[r2SCAN] Pt4ZnB2 (space group P-3m1): net magnetization = 0.00 μB/atom